{"formula": "low-density amorphous structure of InGaZnO4 at 5.24 grams per cubic centimetre", "case": "Zn atom (bonded to 4 O; 2.77 Å from the defect) at interstitial H (charge -1; as a hydroxyl; nearest metals In at 2.5 Å, In at 2.7 Å, Zn at 2.8 Å, In at 2.8 Å and In at 3.1 Å)", "xc": "LAK on r²SCAN geometries", "remark": "such values missed their lab check; a learned potential made the glass; metals trap two of the electrons, and in HSE06 such forms are almost never as stable as charge +1; includes a lasting rearrangement of the glass; the sign means little, as η is near 1", "quadrupole coupling C_Q of ⁶⁷Zn [MHz]": -25.7}
{"formula": "HfF4(100) with an extra HfF4 formula unit", "case": "ligand transfer F* + BCl3 → Cl* + BFCl2, which hands Cl to the added Hf atom (originally bonded to 6 F), simulation cell with a 1.52 nm² cross-section parallel to the surface", "xc": "r²SCAN+rVV10", "remark": "this method missed its lab check on barriers; a higher saddle may lie on the way", "activation barrier (from the adsorbed state) [eV]": 0.58, "transition-state energy (relative to the separated reactants) [eV]": -0.38, "reverse barrier (from the adsorbed products) [eV]": 0.30, "overall barrier (largest rise from any state to a later one, desorption included) [eV]": 0.61}
{"formula": "amorphous SiO2 with 4.1 OH per nm²", "case": "reaction Si(nBu)(OH)3 → C4H11O3Si* + H* (by O-H scission, opening one of the surface's Si-O bonds; Si(nBu)(OH)3 = butyltrihydroxysilane), 1.45 nm² cell, gas at 10 Pa", "xc": "transition-state theory on rev-vdW-DF2//r²SCAN+rVV10", "remark": "this method missed its lab check on sticking probabilities; one patch of a glass that a learned potential made; the slab has a lower form", "Arrhenius activation energy of the reaction from the adsorbed state (250 °C) [eV]": 0.93, "log10 of the rate constant of the reaction from the adsorbed state in s⁻¹ (250 °C)": 4.4, "log10 of the reverse rate constant in s⁻¹ (250 °C)": 2.5, "log10 of the forward rate per site in s⁻¹, ignoring the reverse reaction (250 °C)": 0.1}
{"formula": "vapor-phase conversion of WOCl4 and CO to WCl4 and CO2 via oxygen transfer", "xc": "transition-state theory with Eckart tunneling on CCSD(T)//ωB97X-D3(BJ)", "remark": "the same calculation in ωB97M-V missed its lab check on rates; part of the path wasn't followed, so the barrier may be higher; needs a change of spin, so may be far slower; a far lower saddle may exist; strong spin-orbit coupling is left out; its basis overbinds saddles with such heavy atoms, so the barrier is probably too low", "log10 of the rate constant in cm³ molecule⁻¹ s⁻¹ (100 °C, singlet path, high-pressure limit)": -38.1, "log10 of the rate constant in cm³ molecule⁻¹ s⁻¹ (200 °C, singlet path, high-pressure limit)": -32.9, "log10 of the rate constant in cm³ molecule⁻¹ s⁻¹ (300 °C, singlet path, high-pressure limit)": -29.5, "log10 of the rate constant in cm³ molecule⁻¹ s⁻¹ (400 °C, singlet path, high-pressure limit)": -27.1}
{"formula": "electron-impact cracking of IrHF3 gas to IrF3⁺ + H + 2e⁻", "xc": "r²SCAN-D4//ωB97X-D3(BJ)", "remark": "not checked against measurements; includes a large, rough spin-orbit shift; a ground state's spin is unsure", "thermochemical threshold energy at 0 K [eV]": 13.18}
{"formula": "amorphous indium-zinc oxide (1:5 In:Zn)", "case": "O atom (bonded to 1 In and 3 Zn; to 1 In and 4 Zn without the defect; 2.55 Å from the defect) at an O vacancy (charge +2; the missing O was bonded to 2 In and 2 Zn; nearest metals In at 1.8 Å, Zn at 2.2 Å, Zn at 2.5 Å, In at 2.9 Å and Zn at 3.2 Å)", "xc": "HSE06 on r²SCAN geometries", "remark": "such values missed their lab check; a learned potential made the glass", "quadrupole coupling C_Q of ¹⁷O [MHz]": -3.40}
{"formula": "gas-phase dissociation ZrCl(OEt) → Zr(OEt) + Cl", "xc": "B2GP-PLYP-D3(BJ)//ωB97X-D3(BJ)", "remark": "not checked against measurements; a ground state's spin is unsure; spin-contaminated", "bond dissociation energy at 0 K [eV]": 5.19}
{"formula": "shorted thin-film capacitor of wurtzite-structured Al0.67Sc0.33N(0001) with Zr-terminated ZrN(111) as top and bottom electrodes", "case": "8-cation-plane alloy film, zigzag-chain minority-cation order, ZrN (rock salt) strained to match, abrupt contacts, single-domain state, planes indexed from the contact P points away from", "xc": "r²SCAN+rVV10", "remark": "not checked against measurements", "mean cation Bader charge in cation plane 7 [e]": 2.22, "mean cation Bader charge in cation plane 8 [e]": 1.46}
{"formula": "gaseous Ta(O)H(OiPr)2", "case": "name: hydridodiisopropoxooxotantalum", "xc": "ωB97M-V//ωB97X-D3(BJ)", "remark": "not checked against measurements; the ion is at best metastable", "anion vertical detachment energy [eV]": 0.93}
{"formula": "gaseous CH2CCHC(CH2)OH", "xc": "PBE0-D3(BJ)", "shortest C-H distance [Å]": 1.080, "longest C-H distance [Å]": 1.09, "shortest C-C distance [Å]": 1.300, "longest C-C distance [Å]": 1.46, "C-O distance [Å]": 1.35, "O-H distance [Å]": 0.96}
{"formula": "polar orthorhombic hafnium oxide", "sg": "Pca2_1", "case": "F(O)–F(O) pair, global-minimum configuration found for each charge state", "xc": "DD-r²SCAN", "remark": "the pair may not be bound; not checked against measurements", "relaxation volume (charge +2, Fermi level at the valence band top) [Å³]": 1.1, "relaxation volume (charge +2, Fermi level at the conduction band bottom) [Å³]": 4.7, "slope of the formation energy with tensile biaxial strain in the (001) plane (charge +2, Fermi level at the valence band top) [meV/%]": -23, "slope of the formation energy with tensile strain under uniaxial stress along [100] (charge +2, Fermi level at the valence band top) [meV/%]": -45}
{"formula": "pyridine adsorbed on amorphous Si3N4 with 4.3 NH2 and 4.3 NH per nm²", "case": "coverage 0.86 per nm², intact", "xc": "r²SCAN+rVV10", "remark": "one small patch, and a learned potential made the glass; the surface is metastable, as it has a lower form", "net Bader charge on the adsorbate [e]": 0.00, "vacuum level shift on adsorption [eV]": -0.54}
{"formula": "In-Ga-Zn oxide (amorphous, 1:1:2 metal atomic ratio)", "case": "O atom (neighbours Ga at 1.86 Å (which has 4 O), Zn at 2.02 Å (4 O), Zn at 2.10 Å (4 O), In at 2.34 Å (5 O); 2.66 Å from the defect) at interstitial H (charge -1; as H on metal; nearest metals Ga at 1.7 Å, In at 1.9 Å, Zn at 2.7 Å, In at 3.1 Å and Zn at 3.2 Å)", "xc": "r²SCAN ΔSCF", "remark": "not checked against measurements; a learned potential made the glass; usually not the lowest form at this charge; without the cell's charged background, about 0.2 eV higher per unit of positive charge", "core-level O 1s binding-energy shift (relative to its element's mean in the defect-free film) [eV]": 0.45}
{"formula": "H-decorated In vacancy near the interface of amorphous HfO2 on amorphous In3GaZn2O8", "case": "3.2 Å into the a-In3GaZn2O8 from interface 1", "xc": "HISS", "remark": "one site in one model; a metastable level in HSE06; the glass itself may hold the carrier; the same calculation in HSE06 missed its lab check", "transition level above valence band of amorphous In3GaZn2O8 (0/-1) [eV]": 2.29}
{"formula": "clean Mo(110) vs. a-Si3N4, σ(NH2) = 4.3 nm⁻², σ(NH) = 4.3 nm⁻²", "case": "initial uptake of tetrakis(dimethylamido)molybdenum after the inhibitor bis(dimethylamino)dimethylsilane (100 Pa; a layer with a one-molecule gap in each cell wherever it stays), precursor partial pressure 10 Pa", "xc": "transition-state theory on r²SCAN+rVV10 (no better than guessing on published processes)", "remark": "this method missed its lab check on sticking probabilities; first steps on ideal surfaces, not a film's selectivity; one patch of a glass that a learned potential made; the limits are for a further step that takes 1 s or no time; the reference surface relaxed to a lower form; the slab has a lower form; this approach missed its lab check on selectivity; uptake on Mo(110) is rough", "lower limit of log10 of the uptake rate on Mo(110) over that on Si3N4 (250 °C)": 3.1, "lower limit of log10 of the uptake rate on Mo(110) over that on Si3N4 (350 °C)": 0.3, "upper limit of log10 of the uptake rate on Mo(110) over that on Si3N4 (250 °C)": 5.7, "upper limit of log10 of the uptake rate on Mo(110) over that on Si3N4 (350 °C)": 5.9}
{"formula": "the reaction Al(N(CH3)2)2I* → Al(N(CH3)2)I* + N(CH3)2* on Al/Sc-terminated Al3Sc(111)", "xc": "optB88-vdW//rev-vdW-DF2", "remark": "this method puts whole depositions too far uphill", "reaction energy (each species adsorbed separately) [eV]": 0.14}